First-principles data

Calculations on HCOO on the (110) surface of molybdenum precovered with 10.7 CO species per nm² (supercell area of 1.12 nm²) with rev-vdW-DF2 yield a closest O(ads)–Mo(surf) contact of 2.09 angstrom, an O–C bond length in the adsorbate of 1.27 angstrom and a C–H bond length in the adsorbate of 1.10 angstrom.